compound  system  method  remark  energy to press the molecule through the layer, relative to the gas [eV]
MoO2Cl2 adsorbed on Mo(110) precovered with 8.0 Cl per nm²  1.12 nm² cell  rev-vdW-DF2  a rough estimate, and no saddle; the path's top lies elsewhere  0.12
Al(C2H5)3 on Al-terminated theta-phase CuAl2(001) with a preadsorbed chlorine density of 8.2 × 10¹⁴ atoms/cm²  1.46 nm² cell  r2SCAN+rVV10//rev-vdW-DF2  a rough estimate, and no saddle  0.17